DFT results

MoNb₂GeSi₅ (space group Cm, No. 8) by PBEsol -> density of states within about 0.2 eV of the Fermi level 0.268 states/eV per atom
NiSi (space group P2₁3, No. 198), cell parameters taken from RuSi by PBE -> density of states within about 0.2 eV of the Fermi level 0.410 states/eV per atom, shear modulus (Hill average) 25.23 GPa, Young's modulus (Hill average) 62.32 GPa, elastic constant C11 53.30 GPa, elastic constant C12 32.14 GPa, elastic constant C44 44.55 GPa; vs experimental value: NiSi (Pnma): Young's modulus = 132 GPa (average in polycrystalline thin film)
Sn₂CuAgNi₄ (space group R3̄m, No. 166), +2.4% [11̄00] uniaxial strain by PBE -> density of states within about 0.2 eV of the Fermi level 0.591 states/eV per atom, energy relative to the unstrained cell 0.898 meV/atom, uniaxial stress, positive in tension 0.442 GPa
ordered GaP₀.₂Sb₀.₈ (space group P4/mmm, No. 123), under 6 GPa by LDA (remark: doubtful) -> density of states within about 0.2 eV of the Fermi level 0.414 states/eV per atom
ordered Mg₀.₅Cd₀.₅ (space group Pm3̄m, No. 221) by LDA -> density of states within about 0.2 eV of the Fermi level 0.323 states/eV per atom
B82 InNi₂ by PBEsol (remark: doubtful) -> density of states within about 0.2 eV of the Fermi level 0.616 states/eV per atom
SnTi₃ (space group Cmcm, No. 63), +1% [010] uniaxial strain by LAK -> density of states within about 0.2 eV of the Fermi level 0.808 states/eV per atom
body-centered cubic Ta by PBEsol+SOC -> density of states within about 0.2 eV of the Fermi level 1.418 states/eV per atom, mean Fermi velocity 5.707 10⁵ m/s
LuSi (space group Cmcm, No. 63) by LDA (VWN) -> density of states within about 0.2 eV of the Fermi level 0.474 states/eV per atom, mean Fermi velocity 4.965 10⁵ m/s
SnHgNP (space group P6̄m2, No. 187) by r2SCAN+rVV10 -> density of states within about 0.2 eV of the Fermi level 0.681 states/eV per atom, mean Fermi velocity 3.671 10⁵ m/s
FeWS3Se (space group P3m1), at 1.5 GPa by rev-vdW-DF2 -> density of states within about 0.2 eV of the Fermi level 0.525 states/eV per atom, spin polarisation near the Fermi level -41.77 %, largest spin moment on one atom 1.500 μB
Hf₂Te₂P, atomically thin sheet by PBEsol -> density of states within about 0.2 eV of the Fermi level 0.343 states/eV per atom
TiTa₂Si₆ (space group C222, No. 21), -2% [010] uniaxial strain by PBEsol -> density of states within about 0.2 eV of the Fermi level 0.229 states/eV per atom, energy relative to the unstrained cell 6.907 meV/atom, uniaxial stress, positive in tension -7.888 GPa
NbLiNaSe₂ (space group P3m1, No. 156) by LDA -> density of states within about 0.2 eV of the Fermi level 0.459 states/eV per atom
NiPtFe₂ (space group P2/m, No. 10) by PBEsol -> density of states within about 0.2 eV of the Fermi level 0.887 states/eV per atom, mean Fermi velocity 3.102 10⁵ m/s, spin polarisation near the Fermi level -56.25 %, largest spin moment on one atom 2.782 μB
CuRh (space group Cmmm, No. 65), under 3 GPa by revTPSS -> density of states within about 0.2 eV of the Fermi level 1.235 states/eV per atom, mean Fermi velocity 3.532 10⁵ m/s